Computed values

r²SCAN+rVV10 predicts that K3CrPu2Te6 in C2/m, No. 12 has an effective mass of electrons of 3.70 m₀. DFT-r2SCAN gives ScTa2Ir9 in P4/mmm, No. 123 a Fermi-level DOS including spin-orbit effects of 0.54 per eV per atom and an atomisation energy per atom including spin-orbit effects of 7.11 eV/atom. DFT-r2SCAN gives CoNi2 in Cmcm, No. 63 a magnetic moment on the cobalt atom of 2.03 μ_B. DFT-r2SCAN gives ScAlCO in P63mc an electron eff. mass (ab plane) of 0.48 m₀ and a conduction-band effective mass along c of 2.3 m₀. DFT-r2SCAN gives Ca3B2N4 in C2/m, No. 12 a hole eff. mass (b direction) of 0.62 m₀, a valence-band hole effective mass at an angle of 12° to the reciprocal axis a* of 1.2 m₀ and a hole effective mass at 12 degrees from the crystallographic c direction of 4.0 m₀. DFT-HSE06 predicts that C8H15N3O2S in P-1, No. 2 has a calculated direct band gap of 4.18 eV and a calculated E_g^SOC of 4.15 eV. DFT-r2SCAN gives Th2Rh6B in Fm-3m a magnetic moment on the thorium atom of -0.03 μ_B and a magnetic moment on the rhodium atom of 0.17 μ_B. DFT-r2SCAN predicts that rubidium tetraperoxotantalate in I-42m, No. 121 has an effective mass of electrons of 1.50 m₀.